Computed values

DD-PBE0 run on Al₃InS₆ (R3, no. 146) finished: calculated smallest direct gap = 3.291 eV
r2SCAN+rVV10 run on W₂SeS₂Te (Cm, no. 8), uniaxially strained by -0.5% along [001] finished: calculated smallest direct gap = 0.769 eV
hybrid DFT (HSE06) run on Ba₂AuO₂Cl (R3̄m, no. 166), -1% (112̄0) biaxial strain finished: calculated smallest direct gap = 3.541 eV
DFT (LDA) run on NaCuC₂ (P4/mmm, no. 123), -1% (110) biaxial strain finished: calculated smallest direct gap = 1.048 eV
MN15 run on PbCO₂Cl (C2/m, no. 12), +2% (010) biaxial strain finished: calculated smallest direct gap = 6.232 eV
PBEsol0 run on InAl₂As₂Bi (P3m1, no. 156), same cell size and shape as InAl₂As₂Sb finished: calculated smallest direct gap = 0.993 eV
hybrid DFT (HSE06) run on Cd₄Hg₂Se₂TeS₃ (C2, no. 5), under 4 GPa pressure finished: calculated smallest direct gap = 1.220 eV
hybrid DFT (HSE06) run on YSH (P-6m2) finished: calculated smallest direct gap = 3.097 eV
DFT (PBEsol) run on magnesium oxide (R3̄m, no. 166) finished: calculated smallest direct gap = 4.021 eV [measured: MgO (rock salt, Fm-3m): band gap 7.7 eV]
HISS run on NaAg₃ZrSe₄ (P4̄3m, no. 215) finished: calculated smallest direct gap = 3.010 eV
r2SCAN+D3(BJ)-ATM run on AgInSO₅ (C2/c, no. 15) finished: calculated smallest direct gap = 2.289 eV
hybrid DFT (HSE06) run on Al₄P₃Sb (Amm2, no. 38), uniaxially strained by -1% along [100] finished: calculated smallest direct gap = 1.037 eV
DD-RSH-CAM run on InAl₂P₃ (I4̄m2, no. 119), under 4 GPa pressure finished: calculated smallest direct gap = 2.550 eV
B3PW91 run on BaBiO₂Br (I4mm, no. 107) finished: calculated smallest direct gap = 3.914 eV
HSEsol run on MgCdSn₂P₂As₂ (P1, no. 1), uniaxially strained by -1.5% along [100] finished: calculated smallest direct gap = 1.294 eV, energy relative to the unstrained cell = 0.917 meV/atom, uniaxial stress, positive in tension = -0.742 GPa
hybrid DFT (HSE06) run on Ba₃Se₂Te (P3̄m1, no. 164) finished: calculated smallest direct gap = 2.686 eV